First-principles data

| compound | space group | system | theory | remark | weakest principal silicon-29 hyperfine coupling [MHz] | middle principal silicon-29 HFC value by magnitude [MHz] | silicon-29 hyperfine interaction along the principal axis of strongest coupling [MHz] |
|---|---|---|---|---|---|---|---|
| 4H-SiC | P6$_{3}$mc, No. 186 | F$_\text{i}$–Cl$_\text{C}$, 4H polytype, charge -1, spin 1/2, on the hexagonal site of C, about C1 symmetry, nucleus: Si with 4 C at 1.88 to 1.90 Å and 1 Si at 2.64 Å, 2.64 Å from the atom with the most spin | HSE06 | rough, as it's sensitive to the k-mesh; the isotropic part lacks core polarization | 0.18 | 0.72 | -3.96 |